Calculated properties

Within HSE06 on r²SCAN+rVV10 geometries, Mg-Si co-doped h-BN-like GaN (8.33% Mg, 8.33% Si of cation sites), constrained to be planar (cell and ions relaxed to zero stress, single Ga40Mg4Si4N48 SQS cell) (remark: not checked against measurements) is found to have a valence-band maximum relative to that of the wurtzite phase, aligned at the anions of 0.34 eV and a shift of the conduction band minimum from its wurtzite-phase value, referenced to the anions of 0.00 eV.

Within HSE06 on r²SCAN+rVV10 geometries, halite-type AlN with indium replacing 25% of the host cations (cell and ions relaxed to zero stress, single Al36In12N48 SQS cell) (remark: not checked against measurements) is found to have a valence-band maximum relative to that of the wurtzite phase, aligned at the anions of 0.58 eV and a shift of the conduction band minimum from its wurtzite-phase value, referenced to the anions of 1.25 eV.

zinc blende ZnO with Mg on 33.3% of the cation sites (stress-free, one quasi-random Zn32Mg16O48 cell) was studied in HSE06 on r²SCAN+rVV10 geometries (remark: not checked against measurements), where its valence-band maximum relative to that of the wurtzite phase, aligned at the anions equals 0.03 eV and its shift of the conduction band minimum from its wurtzite-phase value, referenced to the anions equals -0.11 eV.

Within HSE06 on r²SCAN+rVV10 geometries, O-doped layered hexagonal AlN, held flat, with O on 6.25% of anion sites and 2.08% of cation sites vacant for compensation (σ = 0, Al47N45O3 supercell) (remark: not checked against measurements) is found to have a valence-band maximum relative to that of the wurtzite phase, aligned at the anions of 0.21 eV and a shift of the conduction band minimum from its wurtzite-phase value, referenced to the anions of 0.35 eV.

Within HSE06 on r²SCAN+rVV10 geometries, halite-type AlN with scandium replacing 45.8% of the host cations (cell and ions relaxed to zero stress, single Al26Sc22N48 SQS cell) (remark: not checked against measurements) is found to have a valence-band maximum relative to that of the wurtzite phase, aligned at the anions of 1.02 eV and a shift of the conduction band minimum from its wurtzite-phase value, referenced to the anions of -0.96 eV.

Within HSE06 on r²SCAN+rVV10 geometries, rs-AlN with 25 cation% Zn and 8.33 cation% W (cell and ions relaxed to zero stress, single Al32Zn12W4N48 SQS cell) (remark: not checked against measurements) is found to have a valence-band maximum relative to that of the wurtzite phase, aligned at the anions of -0.66 eV and a shift of the conduction band minimum from its wurtzite-phase value, referenced to the anions of 0.17 eV.

Within HSE06 on r²SCAN+rVV10 geometries, layered hexagonal (held flat) AlN with Zn on 12.5% of the cation sites and Ti on 12.5% of the cation sites (stress-free, one quasi-random Al36Zn6Ti6N48 cell) (remark: not checked against measurements) is found to have a valence-band maximum relative to that of the wurtzite phase, aligned at the anions of 0.96 eV and a shift of the conduction band minimum from its wurtzite-phase value, referenced to the anions of 0.24 eV.

Within HSE06 on r²SCAN+rVV10 geometries, layered hexagonal (held flat) Al0.83Sc0.17N with Ga on 16.7% of the cation sites (stress-free, one quasi-random Al32Sc8Ga8N48 cell) (remark: not checked against measurements) is found to have a valence-band maximum relative to that of the wurtzite phase, aligned at the anions of 1.22 eV and a shift of the conduction band minimum from its wurtzite-phase value, referenced to the anions of -0.14 eV.

Within HSE06 on r²SCAN+rVV10 geometries, rs-AlN with 12.5 cation% Be and 12.5 cation% Si (cell and ions relaxed to zero stress, single Al36Be6Si6N48 SQS cell) (remark: not checked against measurements) is found to have a valence-band maximum relative to that of the wurtzite phase, aligned at the anions of 0.27 eV and a shift of the conduction band minimum from its wurtzite-phase value, referenced to the anions of 0.50 eV.

rock salt GaN with Lu on 41.7% of the cation sites (stress-free, one quasi-random Ga28Lu20N48 cell) was studied in HSE06 on r²SCAN+rVV10 geometries (remark: not checked against measurements), where its valence-band maximum relative to that of the wurtzite phase, aligned at the anions equals 0.75 eV and its shift of the conduction band minimum from its wurtzite-phase value, referenced to the anions equals 0.11 eV.